Simulation summary

1. antipolar Pbca phase of HfO2 with Gd substituted on 12.5% of the cation sites and 3.12% of the O sites vacant for charge compensation, clamped to the polar phase's (111) plane at 0% biaxial strain, in its own lowest orientation, one quasi-random Hf28Gd4O62 cell: DFT-PBEsol (remark: not checked against measurements) shortest lattice parameter of the pseudocubic cell 5.051 Å, second-longest pseudocubic lattice parameter 5.120 Å, longest pseudocubic lattice constant 5.229 Å
2. t-phase (P42/nmc) ZrO2 with Mg dopants on 3.12% of cation sites and both compensating (1.56%) and uncompensated (3.12%) vacancies on the O sublattice, stress-free, one quasi-random Zr31MgO61 cell: DFT-PBEsol (remark: not checked against measurements) shortest lattice parameter of the pseudocubic cell 5.062 Å, second-longest pseudocubic lattice parameter 5.062 Å, longest pseudocubic lattice constant 5.155 Å
3. HfO2:Sn (Pca2₁, Sn on 6.25% of cation sites), clamped to the polar phase's (111) plane at +2% biaxial strain, in its own lowest orientation, one quasi-random Hf30Sn2O64 cell: DFT (LDA) (remark: not checked against measurements) shortest lattice parameter of the pseudocubic cell 5.015 Å, second-longest pseudocubic lattice parameter 5.030 Å, longest pseudocubic lattice constant 5.239 Å
4. antipolar Pbca ZrO2 co-doped with 3.12% Al on the cation sublattice and 1.56% Cl on the anion sublattice, stress-free, one quasi-random Zr31AlO63Cl cell: r2SCAN+rVV10 (remark: not checked against measurements) shortest lattice parameter of the pseudocubic cell 5.030 Å, second-longest pseudocubic lattice parameter 5.090 Å, longest pseudocubic lattice constant 5.273 Å
5. antipolar orthorhombic (Pbca) ZrO2 with N on 3.12% of the anion sites and F on 3.12% of the anion sites, stress-free, Zr32O60N2F2 cell: DFT-r2SCAN (remark: not checked against measurements) shortest lattice parameter of the pseudocubic cell 5.057 Å, second-longest pseudocubic lattice parameter 5.115 Å, longest pseudocubic lattice constant 5.269 Å
6. antipolar Pbca phase of HfO2 with Ca substituted on 6.25% of the cation sites and 3.12% of the O sites vacant for charge compensation, clamped to the polar phase's (111) plane at 0% biaxial strain, in its own lowest orientation, one quasi-random Hf30Ca2O62 cell: r2SCAN+rVV10 (remark: not checked against measurements) shortest lattice parameter of the pseudocubic cell 5.001 Å, second-longest pseudocubic lattice parameter 5.089 Å, longest pseudocubic lattice constant 5.240 Å
7. polar orthorhombic (Pca21) ZrO2 with Zn on 3.12% of the cation sites and compensating vacancies on 1.56% of the O sites, clamped to the polar phase's (111) plane at 0% biaxial strain, in its own lowest orientation, one quasi-random Zr31ZnO63 cell: DFT (LDA) (remark: not checked against measurements) shortest lattice parameter of the pseudocubic cell 5.017 Å, second-longest pseudocubic lattice parameter 5.040 Å, longest pseudocubic lattice constant 5.212 Å
8. antipolar Pbca phase of Hf0.75Zr0.25O2 with La substituted on 6.25% of the cation sites and 1.56% of the O sites vacant for charge compensation, stress-free, one quasi-random Hf23Zr7La2O63 cell: DFT-r2SCAN (remark: not checked against measurements) shortest lattice parameter of the pseudocubic cell 5.045 Å, second-longest pseudocubic lattice parameter 5.116 Å, longest pseudocubic lattice constant 5.271 Å
9. scandium and vanadium co-doped o-HfO2 (Pbcn), dopant contents 6.25% Sc and 6.25% V of cation sites, stress-free, one quasi-random Hf28Sc2V2O64 cell: r2SCAN+rVV10 (remark: not checked against measurements) shortest lattice parameter of the pseudocubic cell 4.876 Å, second-longest pseudocubic lattice parameter 5.169 Å, longest pseudocubic lattice constant 5.693 Å
10. calcium and tantalum co-doped tetragonal-phase ZrO2 (P42/nmc), at 6.25% and 12.5% of cation sites, respectively, stress-free, one quasi-random Zr26Ta4Ca2O64 cell: DFT-PBEsol (remark: not checked against measurements) shortest lattice parameter of the pseudocubic cell 5.068 Å, second-longest pseudocubic lattice parameter 5.079 Å, longest pseudocubic lattice constant 5.180 Å
11. polar orthorhombic (Pca21) Hf0.5Zr0.5O2 with Ba on 6.25% of the cation sites and compensating vacancies on 3.12% of the O sites, clamped to the polar phase's (111) plane at 0% biaxial strain, in its own lowest orientation, one quasi-random Hf15Zr15Ba2O62 cell: r2SCAN+rVV10 (remark: not checked against measurements) shortest lattice parameter of the pseudocubic cell 5.034 Å, second-longest pseudocubic lattice parameter 5.118 Å, longest pseudocubic lattice constant 5.297 Å
12. aluminum and niobium co-doped o-HfO2 (Pbcn), dopant contents 6.25% Al and 6.25% Nb of cation sites, clamped to the polar phase's (001) plane at -2% biaxial strain, in its own lowest orientation, one quasi-random Hf28Al2Nb2O64 cell: r2SCAN+rVV10 (remark: not checked against measurements) shortest lattice parameter of the pseudocubic cell 4.879 Å, second-longest pseudocubic lattice parameter 5.130 Å, longest pseudocubic lattice constant 5.669 Å
13. monoclinic P21/c HfO2 co-doped with Ca (6.25%) and Ta (12.5%) on the cation sublattice, stress-free, one quasi-random Hf26Ta4Ca2O64 cell: DFT-HSE06 (remark: not checked against measurements) shortest lattice parameter of the pseudocubic cell 5.129 Å, second-longest pseudocubic lattice parameter 5.175 Å, longest pseudocubic lattice constant 5.298 Å
14. polar orthorhombic (Pca21) Hf0.5Zr0.5O2 with Sr on 3.12% of the cation sites and compensating vacancies on 1.56% of the O sites, clamped to the polar phase's (001) plane at -2% biaxial strain, in its own lowest orientation, one quasi-random Zr16Hf15SrO63 cell: DFT-PBEsol (remark: not checked against measurements) shortest lattice parameter of the pseudocubic cell 4.939 Å, second-longest pseudocubic lattice parameter 5.148 Å, longest pseudocubic lattice constant 5.274 Å
15. calcium and molybdenum co-doped tetragonal-phase HfO2 (P42/nmc), at 3.12% and 3.12% of cation sites, respectively, stress-free, one quasi-random Hf30CaMoO64 cell: DFT-r2SCAN (remark: not checked against measurements) shortest lattice parameter of the pseudocubic cell 5.077 Å, second-longest pseudocubic lattice parameter 5.077 Å, longest pseudocubic lattice constant 5.211 Å
16. polar orthorhombic (Pca21) HfO2 with La on 6.25% of the cation sites and compensating vacancies on 1.56% of the O sites, clamped to the polar phase's (111) plane at +2% biaxial strain, in its own lowest orientation, one quasi-random Hf30La2O63 cell: DFT-PBEsol (remark: not checked against measurements) shortest lattice parameter of the pseudocubic cell 5.088 Å, second-longest pseudocubic lattice parameter 5.119 Å, longest pseudocubic lattice constant 5.302 Å
17. yttrium and tantalum co-doped o-Hf0.5Zr0.5O2 (Pbcn), dopant contents 6.25% Y and 6.25% Ta of cation sites, clamped to the polar phase's (001) plane at 0% biaxial strain, in its own lowest orientation, one quasi-random Hf14Zr14Y2Ta2O64 cell: DFT-r2SCAN (remark: not checked against measurements) shortest lattice parameter of the pseudocubic cell 5.061 Å, second-longest pseudocubic lattice parameter 5.273 Å, longest pseudocubic lattice constant 5.650 Å
18. polar orthorhombic (Pca21) ZrO2 with Ga on 6.25% of the cation sites and compensating vacancies on 1.56% of the O sites, clamped to the polar phase's (001) plane at +2% biaxial strain, in its own lowest orientation, one quasi-random Zr30Ga2O63 cell: DFT-PBEsol (remark: not checked against measurements) shortest lattice parameter of the pseudocubic cell 4.981 Å, second-longest pseudocubic lattice parameter 5.142 Å, longest pseudocubic lattice constant 5.352 Å
19. monoclinic P21/c ZrO2 co-doped with Mg (6.25%) and Nb (12.5%) on the cation sublattice, stress-free, one quasi-random Zr26Nb4Mg2O64 cell: DFT-r2SCAN (remark: not checked against measurements) shortest lattice parameter of the pseudocubic cell 5.119 Å, second-longest pseudocubic lattice parameter 5.196 Å, longest pseudocubic lattice constant 5.305 Å
20. antipolar Pbca phase of Hf0.5Zr0.5O2 with Ga substituted on 12.5% of the cation sites and 3.12% of the O sites vacant for charge compensation, clamped to the polar phase's (111) plane at +2% biaxial strain, in its own lowest orientation, one quasi-random Hf14Zr14Ga4O62 cell: r2SCAN+rVV10 (remark: not checked against measurements) shortest lattice parameter of the pseudocubic cell 5.036 Å, second-longest pseudocubic lattice parameter 5.089 Å, longest pseudocubic lattice constant 5.270 Å
21. scandium and vanadium co-doped tetragonal-phase HfO2 (P42/nmc), at 9.38% and 9.38% of cation sites, respectively, stress-free, one quasi-random Hf26Sc3V3O64 cell: DFT-HSE06 (remark: not checked against measurements; the tetragonal cell is distorted, and is tetragonal only on average) shortest lattice parameter of the pseudocubic cell 5.019 Å, second-longest pseudocubic lattice parameter 5.083 Å, longest pseudocubic lattice constant 5.215 Å
22. polar orthorhombic (Pca21) HfO2 with Lu on 6.25% of the cation sites and compensating vacancies on 1.56% of the O sites, clamped to the polar phase's (111) plane at 0% biaxial strain, in its own lowest orientation, one quasi-random Hf30Lu2O63 cell: DFT-r2SCAN (remark: not checked against measurements) shortest lattice parameter of the pseudocubic cell 5.041 Å, second-longest pseudocubic lattice parameter 5.090 Å, longest pseudocubic lattice constant 5.250 Å
23. non-polar orthorhombic (Pbcn) HfO2 with Sr on 6.25% of the cation sites and Mo on 6.25% of the cation sites, stress-free, one quasi-random Hf28Sr2Mo2O64 cell: r2SCAN+rVV10 (remark: not checked against measurements) shortest lattice parameter of the pseudocubic cell 4.987 Å, second-longest pseudocubic lattice parameter 5.157 Å, longest pseudocubic lattice constant 5.610 Å
24. P21/c monoclinic phase of HfO2 with K dopants at 6.25% of cation sites and charge-neutralizing O vacancies at 4.69% of sites, stress-free, one quasi-random Hf30K2O61 cell: r2SCAN+rVV10 (remark: not checked against measurements) shortest lattice parameter of the pseudocubic cell 5.088 Å, second-longest pseudocubic lattice parameter 5.202 Å, longest pseudocubic lattice constant 5.287 Å
25. antipolar Pbca phase of Hf0.5Zr0.5O2 with Be substituted on 3.12% of the cation sites and 1.56% of the O sites vacant for charge compensation, clamped to the polar phase's (111) plane at -2% biaxial strain, in its own lowest orientation, one quasi-random Zr16Hf15BeO63 cell: DFT-r2SCAN (remark: not checked against measurements) shortest lattice parameter of the pseudocubic cell 4.999 Å, second-longest pseudocubic lattice parameter 5.065 Å, longest pseudocubic lattice constant 5.216 Å
26. antipolar Pbca ZrO2 co-doped with 6.25% Ta on the cation sublattice and 3.12% N on the anion sublattice, stress-free, one quasi-random Zr30Ta2O62N2 cell: DFT-PBEsol (remark: not checked against measurements) shortest lattice parameter of the pseudocubic cell 5.014 Å, second-longest pseudocubic lattice parameter 5.068 Å, longest pseudocubic lattice constant 5.238 Å
27. P21/c monoclinic phase of Hf0.75Zr0.25O2 with Mg dopants at 3.12% of cation sites and charge-neutralizing O vacancies at 1.56% of sites, stress-free, one quasi-random Hf23Zr8MgO63 cell: DFT-HSE06 (remark: not checked against measurements) shortest lattice parameter of the pseudocubic cell 5.136 Å, second-longest pseudocubic lattice parameter 5.170 Å, longest pseudocubic lattice constant 5.305 Å
28. gallium and vanadium co-doped tetragonal-phase ZrO2 (P42/nmc), at 3.12% and 3.12% of cation sites, respectively, stress-free, one quasi-random Zr30GaVO64 cell: DFT-PBEsol (remark: not checked against measurements) shortest lattice parameter of the pseudocubic cell 5.061 Å, second-longest pseudocubic lattice parameter 5.068 Å, longest pseudocubic lattice constant 5.178 Å
29. P21/c monoclinic phase of ZrO2 with Ca dopants at 6.25% of cation sites and charge-neutralizing O vacancies at 3.12% of sites, clamped to the polar phase's (001) plane at +2% biaxial strain, in its own lowest orientation, one quasi-random Zr30Ca2O62 cell: DFT-r2SCAN (remark: not checked against measurements) shortest lattice parameter of the pseudocubic cell 5.185 Å, second-longest pseudocubic lattice parameter 5.203 Å, longest pseudocubic lattice constant 5.344 Å
30. monoclinic P21/c HfO2 co-doped with Mg (6.25%) and W (6.25%) on the cation sublattice, stress-free, one quasi-random Hf28Mg2W2O64 cell: DFT (LDA) (remark: not checked against measurements) shortest lattice parameter of the pseudocubic cell 5.034 Å, second-longest pseudocubic lattice parameter 5.120 Å, longest pseudocubic lattice constant 5.199 Å
31. monoclinic (P21/c) HfO2 with Ho on 12.5% of the cation sites and compensating vacancies on 3.12% of the O sites, stress-free, one quasi-random Hf28Ho4O62 cell: DFT (LDA) (remark: not checked against measurements) shortest lattice parameter of the pseudocubic cell 5.098 Å, second-longest pseudocubic lattice parameter 5.154 Å, longest pseudocubic lattice constant 5.249 Å
32. P42/nmc tetragonal ZrO2:(Al,H), Al on 3.12% of cation sites, H on 1.56% of anion sites, stress-free, one quasi-random Zr31AlO63H cell: DFT-r2SCAN (remark: not checked against measurements) shortest lattice parameter of the pseudocubic cell 5.081 Å, second-longest pseudocubic lattice parameter 5.081 Å, longest pseudocubic lattice constant 5.220 Å